Calculated properties

1. Cd2HgZnTe4 [Cm]: PBEsol energy of formation -0.3 eV per atom
2. Mg2Ga2S2Se3 [P-3m1]: MGGAC hole mass (harmonic mean over directions) 0.654 m_e
3. Ga2AlAsBi2 [P3m1]: AM05 density of states within about 0.2 eV of the Fermi level 0.093 states/eV per atom
4. BaPtO3 [Cmcm]: HSE06 volume 14 Å³ per atom
5. BaAg2Ga [R-3m]: HSE06 elastic Debye temperature 178.8 K
6. monoclinic Mg2Sr3As4 [C2/m]: HSE06 energy of formation -1.1 eV per atom
7. Pb2Bi2STe4 [R3m]: r2SCAN computed smallest direct gap 0.443 eV
8. triclinic AlBr2I [P-1]: HSE06+D3 computed smallest direct gap 4.735 eV
9. Pb5SSe2Te2 [R3m]: LDA lowest optical phonon at the zone centre (negative if imaginary) 26.63 cm⁻¹
10. rhombohedral PtNi [R-3m]: PBEsol+DMFT largest lasting moment of a d shell in the paramagnet 0.518 μB, largest instantaneous moment of a d shell 1.055 μB, mass enhancement of the quasiparticles 2.367
11. YAgF4 [P4/mmm]: PBEsol elastic Debye temperature 323.9 K
12. cubic Al2AgTi [Fm-3m]: LDA computed band gap 0.0 eV
13. tetragonal Zn2BaGe2 [I4/mmm]: PET-OMat-S (machine-learned potential) energy of formation -0.4 eV per atom
14. monoclinic AgCuGeS2Te [Cm], +3% biaxial strain in the (010) plane: N12 energy relative to the unstrained cell 12.41 meV/atom, mean in-plane stress, positive in tension 3.056 GPa
15. ScPtLi2 [P4/mmm], at 10 GPa: HSE06 volume 15 Å³ per atom
16. monoclinic SnW2S3Se3 [Cm], +1.6% biaxial strain in the (001) plane: r²SCAN+D3(BJ) energy relative to the unstrained cell 6.036 meV/atom, mean in-plane stress, positive in tension 2.756 GPa
17. trigonal PtV2S2Se4 [P3m1]: LDA net moment 0.2 μB per atom
18. orthorhombic Al2BaSr [Amm2]: LDA volume 33 Å³ per atom
19. TaAuCo [P63/mmc]: r2SCAN lowest optical phonon at the zone centre (negative if imaginary) -69.99 cm⁻¹
20. Li2AuH5 [I4mm]: TASK mean electron mass 0.42 electron masses
21. orthorhombic GaMgLiO3 [Imm2]: r2SCAN volume 9 Å³ per atom
22. rhombohedral BiScBa2O6 [R-3], -1% biaxial strain in the (0001) plane: WC computed band gap 2.1 eV
23. monoclinic Co3KCs2Se6 [C2/m], -2.4% biaxial strain in the (100) plane: r2SCAN volume 22 Å³ per atom
24. AlB2-type titanium diboride [P6/mmm], -2.25% uniaxial strain along [11-20], other dimensions held: PBEsol lowest optical phonon at the zone centre (negative if imaginary) 526.8 cm⁻¹